PbSnSSe (P2/m), biaxial ε∥ = +1.6%, (010) plane / HSE06 / strain energy 5.461 meV/atom / average in-plane normal stress (+ tensile, − compressive) 1.836 GPa
Ruddlesden-Popper Ba₂ZrO₄ (I4/mmm), -4.5% (001) biaxial strain, out-of-plane dimension fixed / GGA-PBEsol / strain energy 71.50 meV/atom / average in-plane normal stress (+ tensile, − compressive) -17.46 GPa
YScN2 (Pmmn), +1.5% biaxial strain in the (001) plane, other dimensions held / N12 / strain energy 7.581 meV/atom / average in-plane normal stress (+ tensile, − compressive) 6.492 GPa
Rb₂ZnGeSe₄ (I4̄2m), biaxial ε∥ = -3%, (100) plane / LDA / strain energy 11.30 meV/atom / average in-plane normal stress (+ tensile, − compressive) -2.387 GPa
GeSi5 (Imm2), +1% uniaxial strain along [001] / MACE-MPA-0 (machine-learned potential) / strain energy 0.533 meV/atom / uniaxial stress (tension positive) 0.837 GPa
MgS₂ (Pa3̄), biaxial ε∥ = -2%, (001) plane / PET-OMAD-S (machine-learned potential) / strain energy 6.260 meV/atom / average in-plane normal stress (+ tensile, − compressive) -2.793 GPa
MgZn₂SeTe₂ (P3m1), under uniaxial strain of +3.6% in the [0001] direction / revTPSS / strain energy 6.881 meV/atom / uniaxial stress (tension positive) 2.549 GPa
ZnIn₄N₄S (R3m), biaxial ε∥ = -1%, (0001) plane / r²SCAN+SOC / strain energy 2.650 meV/atom / average in-plane normal stress (+ tensile, − compressive) -2.632 GPa